{"compound": "Rb2AgAs3Se6", "space_group": "P2_1/c", "system": "Se self-interstitial", "method": "r2SCAN+rVV10 with HSE06 band edges", "remark": "further charges may be stable", "ZPL position for hole capture by a center of charge -2 [eV]": 1.29, "dFC (hole capture, initial charge state -2) [eV]": 0.41, "average phonon energy ⟨ħω⟩ for hole trapping at a defect of charge -2 [meV]": 11, "Huang–Rhys factor (lower bound) for hole capture in the -2 charge state": 39.1, "classical barrier for nonradiative hole capture in charge state -2 [eV]": 0.47, "emission peak energy for radiative hole capture in charge state -2 [eV]": 0.88}